Simulation summary

Compound & Space group & Case & Functional & Remark & Result \\
\hline
Cu2C3S3 & P-1 & Al substituting for C (site 1 of 3), 1 in 12 & r2SCAN & - & average distance from the dopant site to its 2 nearest neighbors 1.943 Å; relative change in volume per atom 1.571 % \\
cubic CaSiO$_{3}$ perovskite & - & Se$_\text{O}$, 1 in 24 & HSE06 & - & average distance from the dopant site to its 2 nearest neighbors 2.176 Å; relative change in volume per atom 6.394 % \\
VBr2I & Cmcm & Se substituting for Br, 1 in 16 & r2SCAN+D3(BJ) & - & average distance from the dopant site to its 2 nearest neighbors 2.378 Å \\
SbAsS3 & Pnma & Br substituting for S (2-fold site), 1 in 24 & r2SCAN+D3(BJ) & - & average distance from the dopant site to its 2 nearest neighbors 2.921 Å; relative change in volume per atom 3.949 % \\
As2 Se5 & Fdd2 & Bi$_\text{Se}$ (next to 2 As), 1 in 20 & PBEsol & - & average distance from the dopant site to its 2 nearest neighbors 2.778 Å; relative change in volume per atom -8.920 % \\
As4 B1 Ga1 In2 & Pmm2 & N$_\text{As}$ (next to 2 B), 1 in 16 & r2SCAN & - & average distance from the dopant site to its 2 nearest neighbors 1.352 Å; relative change in volume per atom 0.938 % \\
Ba2ZnO3 & C2/c & Ge substituting for O (site 1 of 4), 1 in 12 & HSE06 & - & average distance from the dopant site to its 2 nearest neighbors 2.182 Å; relative change in volume per atom 10.65 % \\
H2 I3 & Fdd2 & Te$_\text{I}$ (site 1 of 2), 1 in 18 & rVV10 & - & average distance from the dopant site to its 2 nearest neighbors 2.952 Å; relative change in volume per atom -1.788 % \\
Hf4O & C2/c & W substituting for Hf (14-fold site), 1 in 24 & r2SCAN & doubtful & average distance from the dopant site to its 2 nearest neighbors 2.180 Å \\
SbGaSe2Te & - & As substituting for Se (2-fold site) in a sheet, 1 in 8 & PBEsol & - & average distance from the dopant site to its 2 nearest neighbors 2.462 Å \\
Ba2CuGe2O7 & P-421m & P substituting for O (next to 2 Ge), 1 in 28 & r2SCAN & - & average distance from the dopant site to its 2 nearest neighbors 2.276 Å; relative change in volume per atom 1.657 % \\
cubic perovskite KFeF$_{3}$ & - & O$_\text{F}$, 16.7% O & r2SCAN & - & average distance from the dopant site to its 2 nearest neighbors 1.845 Å; relative change in volume per atom -2.455 % \\
C2 Cu1 N3 & Cmcm & Sc$_\text{Cu}$, 16.7% Sc & r2SCAN+D3(BJ) & - & average distance from the dopant site to its 2 nearest neighbors 2.149 Å; relative change in volume per atom -10.07 % \\
Ba2 Ni1 O6 U1 & Fm$\bar{3}$m & Cl$_\text{O}$, 1 in 18 & PBEsol & - & average distance from the dopant site to its 2 nearest neighbors 2.421 Å; relative change in volume per atom 4.111 % \\
S & P3$_{2}$21 & Cd$_\text{S}$ (site 1 of 2), 3.7% Cd & r2SCAN+D3(BJ) & - & average distance from the dopant site to its 2 nearest neighbors 2.485 Å; relative change in volume per atom 0.038 % \\
cinnabar-type HgO & - & Co$_\text{Hg}$, 16.7% Co & r2SCAN+rVV10 & doubtful & average distance from the dopant site to its 2 nearest neighbors 1.981 Å \\
Ca1 Cs1 I3 & R$\bar{3}$c & Br$_\text{I}$, 1 in 18 & HSE06 & - & average distance from the dopant site to its 2 nearest neighbors 2.876 Å \\
Sr2GaTaO6 & Fm-3m & S substituting for O, 1 in 18 & HSE06 & doubtful: the cell's symmetry or starting geometry may have kept it from a lower structure & average distance from the dopant site to its 2 nearest neighbors 2.383 Å; relative change in volume per atom 6.887 % \\
Ag2 H1 O4 P1 & P3$_{1}$12 & Ni$_\text{Ag}$ (5-fold site), 1 in 6 & r2SCAN & - & average distance from the dopant site to its 2 nearest neighbors 1.946 Å; relative change in volume per atom -2.294 % \\
gamma′-Co$_{4}$N & - & Cd$_\text{Co}$ (14-fold site), 6.25% Cd & PBEsol & - & average distance from the dopant site to its 2 nearest neighbors 2.119 Å; relative change in volume per atom 4.958 % \\
orthorhombic perovskite BaTiO$_{3}$ & - & As$_\text{O}$ (next to 2 Ti), 1 in 24 & HSE06 & - & average distance from the dopant site to its 2 nearest neighbors 2.393 Å; relative change in volume per atom 6.715 % \\
O2 Si1 & P1 & Br$_\text{O}$ (site 3 of 8), 1 in 32 & PBEsol & - & average distance from the dopant site to its 2 nearest neighbors 2.624 Å; relative change in volume per atom 0.422 % \\
Ca3InO & Pm-3m & Na substituting for Ca, 16.7% Na & r2SCAN & doubtful: the k-mesh, or the interpolation on it, may be too coarse & average distance from the dopant site to its 2 nearest neighbors 2.689 Å \\
Ba2 In1 O6 Ru1 & Fm$\bar{3}$m & Cl$_\text{O}$, 1 in 18 & r2SCAN & not the ground state & average distance from the dopant site to its 2 nearest neighbors 2.363 Å; relative change in volume per atom 3.981 % \\
Cl6 In2 Na1 Sc1 & R3 & Te$_\text{Cl}$ (next to 1 Na and 1 Sc), 1 in 18 & r2SCAN & doubtful: the result may have an error that comes from the set-up or the analysis & average distance from the dopant site to its 2 nearest neighbors 2.936 Å \\
Cr1 O6 Sr2 Ti1 & Fm$\bar{3}$m & S$_\text{O}$, 1 in 24 & r2SCAN & - & average distance from the dopant site to its 2 nearest neighbors 2.235 Å; relative change in volume per atom 4.772 % \\
RbSb & P21/c & S substituting for Sb (8-fold site), 1 in 16 & HSE06 & doubtful: a label or description may not fit the structure that was computed & average distance from the dopant site to its 2 nearest neighbors 2.909 Å \\
trigonal silver fulminate (AgNCO) & R$\bar{3}$ & Gd$_\text{Ag}$, 8.33% Gd & PBEsol & - & average distance from the dopant site to its 2 nearest neighbors 2.327 Å; relative change in volume per atom 2.613 % \\
BaH4O2I2 & C2/c & S substituting for I, 1 in 8 & HSE06 & doubtful: a label or description may not fit the structure that was computed & average distance from the dopant site to its 2 nearest neighbors 2.677 Å \\
Ba2ScZrO6 & Fm-3m & S substituting for O, 1 in 18 & r2SCAN & - & average distance from the dopant site to its 2 nearest neighbors 2.428 Å; relative change in volume per atom 3.760 % \\
Sn1 Ti1 V2 & P4$_{2}$/mmc & Nb$_\text{Ti}$, 12.5% Nb & r2SCAN & doubtful: the cells may differ in a second way, such as a distortion that only some of them made, so their differences needn't come from the stated change & average distance from the dopant site to its 2 nearest neighbors 2.403 Å \\
Ba1 Pd1 Sr2 & Cmcm & Hf$_\text{Sr}$, 1 in 12 & r2SCAN & - & average distance from the dopant site to its 2 nearest neighbors 2.577 Å; relative change in volume per atom -0.224 % \\